Calculated properties

We ran PBEsol on rescaled r2SCAN geometries on the chlorine interstitial (Cl(i)) in TaN (P-6m2) (Cl pushes one N aside and takes its lattice position, HCl/H2 atmosphere at 1 bar of each gas, barring compound formation) (remark: not checked against measurements; the small cell strains the interstitial, raising its energy) and found that its common logarithm of the equilibrium Cl-to-host atom ratio in solid solution at 100 °C is -138.2, its common logarithm of the equilibrium Cl-to-host atom ratio in solid solution at 400 °C is -78.9 and its common logarithm of the equilibrium Cl-to-host atom ratio in solid solution at 800 °C is -51.4.

When the chlorine interstitial (Cl(i)) in Ni3Si (Pm-3m) (in equilibrium with HCl and H2 at 1 bar each, compound phases excluded) is calculated with r2SCAN+rVV10 on rescaled r2SCAN geometries (remark: not checked against measurements; the small cell strains the interstitial, raising its energy), the common logarithm of the equilibrium Cl-to-host atom ratio in solid solution at 100 °C is -106.0, the common logarithm of the equilibrium Cl-to-host atom ratio in solid solution at 400 °C is -60.7 and the common logarithm of the equilibrium Cl-to-host atom ratio in solid solution at 800 °C is -39.5.